When Bi_i in amorphous Ta50N32O18 (atom relaxed after insertion at the largest voids, unweighted mean over sites) is calculated with DFT-r2SCAN (remark: a learned potential made the glass), the Bader charge of Bi (at rest) is -0.27 e, the Bader volume of Bi (at rest) is 28.0 Å³, the magnetic moment of Bi (at rest) is 0 μB and the distance from Bi to its nearest atom (at rest) is 2.64 Å.
When Bi substituting for C in tantalum monocarbide [Fm-3m] is calculated with DFT-r2SCAN, the Bader charge of Bi is -0.76 e, the magnetic moment of Bi is 0 μB, the relaxation volume is 23.5 Å³, the shortest Bi-Ta distance is 2.56 Å and the shortest Bi-C distance is 3.17 Å.